| compound | case | theory | remark | net areal density of Ru atoms added per cycle at 100 °C [atoms/nm²] |
|---|---|---|---|---|
| thermal ALD of Ru on Ru(0001) from Ru(PhEt)(chd), then O2, then NH3 | doses: 10 Pa for 2 s then 100 Pa for 10 s then 100 Pa for 10 s, with 5 s purges, PhEt: ethylbenzene, chd: 1,3-cyclohexadiene | a mean-field microkinetic model on rev-vdW-DF2 (worse than guessing on published processes) | this model missed its lab check; the model has no sink for the precursor's carbon, so any that stays limits growth; no growth of Ru, with solid RuO2 favoured; that may be false, as this functional puts deposition too far uphill | 0.00 |